r2SCAN run on RhRaNaF6 [P312] finished: calculated lowest direct bandgap = 2.79 eV, calculated band gap with SOC = 2.63 eV
r2SCAN run on SrMg2Zn2In2 [R-3m] finished: interband contribution to ε2 at 0.5 eV = 13, interband contribution to ε2 at 0.75 eV = 16, interband contribution to ε2 at 1 eV = 22, interband contribution to ε2 at 1.25 eV = 28, interband contribution to ε2 at 1.5 eV = 30, interband contribution to ε2 at 2 eV = 31